First-principles data

monoclinic HfO2 (space group P2_1/c), yttrium–lutetium defect pair (Y_Hf–Lu_Hf), charge -1, spin 1/2, about C1 symmetry, nucleus: O with 1 Hf at 2.10 Å, 1 Lu at 2.24 Å and 1 Y at 2.34 Å, with the most spin by r2SCAN on HSE06 geometries (remark: this charge is never the stable one) -> ¹⁷O C_Q -12.8 MHz, local spin population from Voronoi analysis 0.704 electrons
sapphire (Al2O3), zinc–gallium defect pair (Zn_Al–Ga_Al), charge +1, spin 1, about C1 symmetry, nucleus: O with 3 Al at 1.89 to 2.03 Å and 1 Zn at 2.23 Å, with the most spin by r2SCAN on HSE06 geometries (remark: HSE06, which gave the structure, may spread the hole too far) -> ¹⁷O C_Q -7.78 MHz, local spin population from Voronoi analysis 0.467 electrons